| Compound | Symmetry | expt. | Method | Result |
|---|---|---|---|---|
| Nd2NiPtO6 | P21/c | - | r2SCAN | compression modulus 183 GPa |
| Ti6CN | P-31c, no. 163 | - | r2SCAN | calculated density 4.61 g/cm³; formation energy with respect to competing phases 58 meV atom⁻¹; atomization energy per atom 5.84 eV per atom; N(EF) 0.75 per eV per atom |
| V5Rh3 | P-4m2, no. 115 | - | r2SCAN | magnetic moment per atom 0.07 μB per atom |
| NaSr2Mn2As3 | Cmcm, no. 63 | - | r2SCAN | theoretical direct band gap 0.97 eV |
| BeAl2O4 (beryllium aluminium oxide) | Pnma, no. 62 | density 3.71 g/cm³ (chrysoberyl, single crystal, specific gravity) | r2SCAN | calculated density 3.71 g/cm³; formation energy with respect to competing phases -16 meV atom⁻¹; atomization energy per atom 6.42 eV per atom |
| AgZnAs | F-43m | - | r2SCAN+rVV10 | formation energy 0.04 eV per atom |
| Ba2NiAlN3 | P21/c, no. 14 | - | r2SCAN | theoretical direct band gap 1.20 eV |
| Ca4HfAs4 | P212121, no. 19 | - | r2SCAN | calculated density 4.59 g/cm³; formation energy with respect to competing phases 39 meV atom⁻¹; atomization energy per atom 4.24 eV per atom |
| (331) C15 ScFe2 surface | - | - | r2SCAN | work function φ 3.47 eV |
| MnReF6 | P2/c, no. 13 | - | r2SCAN+U | compression modulus 21 GPa |
| Cu3SiO5 | Pc | - | r2SCAN | calculated density 4.69 g/cm³; formation energy with respect to competing phases 33 meV atom⁻¹; atomization energy per atom 4.88 eV per atom |
| Y5B | P21/c, no. 14 | - | r2SCAN | formation energy -0.14 eV per atom |